DFT results

With PBEsol, we obtain for AuSbS (Pmn21) a lowest optical-branch frequency at the BZ center (negative for an imaginary mode) of 10.35 cm⁻¹.

With LDA, we obtain for tetragonal CdKF2Br (P4/mmm) a harmonic average of the effective mass of holes over crystal directions of 0.591 m₀.

Calculations on LiPd2In (Fm-3m) with PBEsol yield a lowest optical-branch frequency at the BZ center (negative for an imaginary mode) of 125.8 cm⁻¹.

With CAM-B3LYP, we obtain for cubic TaAlBa2O6 (Fm-3m) (uniaxial strain ∥ [001]: +1.5%) a computed E_g (direct) of 8.266 eV.